compound, space group, case, functional, result, experimental value
PbBrCl₃, #12, -, r2SCAN+rVV10, density 4.55 g/cm³; energy above competing phases 33 meV/atom; cohesive energy 2.60 eV/atom, -
IrSi₂, #225, -, r2SCAN, density 9.02 g/cm³; energy above competing phases 59 meV/atom; states at Fermi level 0.31 per eV per atom, -
NaTaWS₄, #51, -, r2SCAN, density 6.31 g/cm³; energy above competing phases -6 meV/atom; cohesive energy 5.33 eV/atom, -
lithium nitridoborate, #12, -, r2SCAN+rVV10, density 1.81 g/cm³; cohesive energy 4.42 eV/atom, "Li3BN2 (α, tetragonal, P42212): density 1.747 g/cm³ (calculated from X-ray cell)"
K₅V₃F₂₀, #2, -, r2SCAN+rVV10, density 3.00 g/cm³; energy above competing phases 27 meV/atom; cohesive energy 4.40 eV/atom, -
Rb₄MgMoN₄, #23, -, r2SCAN, density 4.13 g/cm³; energy above competing phases 76 meV/atom; cohesive energy 3.38 eV/atom, -
Li2CN2, I4/mmm, -, r2SCAN, density 1.54 g/cm³; cohesive energy 4.83 eV/atom, density 1.51 g/cm³ (tetragonal)
Lu₂RuCF₂, #71, -, r2SCAN+rVV10, density 9.94 g/cm³; energy above competing phases 50 meV/atom; cohesive energy 6.45 eV/atom; states at Fermi level 0.21 per eV per atom, -
Li₄(O₂)F₃, #12, -, r2SCAN, density 2.42 g/cm³; energy above competing phases 77 meV/atom; cohesive energy 3.99 eV/atom, -
BaPb₂F₆, #139, -, r2SCAN, density 6.79 g/cm³; energy above competing phases 6 meV/atom; cohesive energy 4.53 eV/atom, -
Na2MgSnS4, I-4, -, r2SCAN+rVV10, density 2.65 g/cm³; energy above competing phases 57 meV/atom; cohesive energy 3.64 eV/atom, -
BaSrCd4, Imm2, -, r2SCAN, density 6.12 g/cm³; energy above competing phases 8 meV/atom; cohesive energy 1.72 eV/atom; states at Fermi level 0.62 per eV per atom, -
SmBiO₂S, #156, -, r2SCAN, density 7.74 g/cm³; energy above competing phases 36 meV/atom, -
MgSn2Br4Cl2, C2/m, -, r2SCAN+rVV10, density 3.97 g/cm³; energy above competing phases 87 meV/atom; cohesive energy 3.13 eV/atom, -
MgF2, Pbcn, -, r2SCAN, density 3.22 g/cm³; energy above competing phases 7 meV/atom; cohesive energy 4.98 eV/atom, "MgF2 (P42/mnm): cohesive energy 5.08 eV per atom; MgF2 (sellaite, P42/mnm): density 3.15 g/cm³ (specific gravity)"
LaNbO4, I41/a, -, r2SCAN, density 5.78 g/cm³; cohesive energy 7.05 eV/atom, "LaNbO4 (monoclinic, C2/c): density 5.906 g/cm³ (powder, X-ray density, XRD unit cell)"
Tl₂NiMnO₆, #146, -, r2SCAN+U, density 8.72 g/cm³; energy above competing phases 74 meV/atom, -
La₅MgPdCu, #38, -, r2SCAN, density 6.25 g/cm³; energy above competing phases 52 meV/atom; cohesive energy 3.92 eV/atom; states at Fermi level 1.08 per eV per atom, -
Li₂MgF₄, #65, spin-unpolarized, r2SCAN+U, density 2.68 g/cm³, -
Nb3Al2C, P4132, -, r2SCAN, density 6.41 g/cm³; energy above competing phases -24 meV/atom; cohesive energy 6.24 eV/atom; states at Fermi level 0.29 per eV per atom, -
LiTaF6, R-3, -, r2SCAN, density 4.69 g/cm³; energy above competing phases -75 meV/atom; cohesive energy 5.34 eV/atom, -
La2CdH2, I4/mmm, -, rev-vdW-DF2, density 6.25 g/cm³; energy above competing phases 7 meV/atom; states at Fermi level 0.57 per eV per atom, -
TaVO₅, #14, spin-unpolarized, r2SCAN, density 5.67 g/cm³; cohesive energy 6.64 eV/atom, -
Cs₂TeSeS, #62, -, r2SCAN+rVV10, density 4.57 g/cm³; energy above competing phases 20 meV/atom; cohesive energy 2.99 eV/atom, -
silver(I) iodide, #225, -, r2SCAN, density 6.78 g/cm³; energy above competing phases 40 meV/atom; cohesive energy 2.33 eV/atom, "AgI (phase not stated): density 5.67 g/cm³ (298 K), cohesive energy 108.3 kcal/mol"
TcOsAl₂, #129, -, r2SCAN, density 10.31 g/cm³; energy above competing phases 22 meV/atom; cohesive energy 5.90 eV/atom; states at Fermi level 0.40 per eV per atom, -
aluminium diboride, #191, -, r2SCAN, density 3.17 g/cm³; energy above competing phases 18 meV/atom; states at Fermi level 0.12 per eV per atom, density 3.19 g/cm³ (298 K)
BaPtGa, Pnma, -, PBE, density 8.33 g/cm³; energy above competing phases 11 meV/atom; cohesive energy 4.08 eV/atom; states at Fermi level 0.62 per eV per atom, -
CrB-type LaGa, -, -, r2SCAN+rVV10, density 6.29 g/cm³; energy above competing phases -7 meV/atom; cohesive energy 4.32 eV/atom; states at Fermi level 0.67 per eV per atom, -
HfSiS, I4/mmm, -, PBEsol, density 8.13 g/cm³; states at Fermi level 0.31 per eV per atom, -
BiB3O6, P2/c, -, r2SCAN, density 4.91 g/cm³; energy above competing phases 105 meV/atom; cohesive energy 5.99 eV/atom, BiB3O6 (C2): density 4.9 g/cm³
Hg₃MoO₂F₄, #5, spin-unpolarized, r2SCAN+rVV10, density 7.96 g/cm³; cohesive energy 3.54 eV/atom, -